Simulation summary

At the HSE06 level, Al3InO6 (No. 12) shows a mean distance from Al to its 5 nearest neighbours of 1.892 Å and a mean distance from In to its 5 nearest neighbours of 2.171 Å.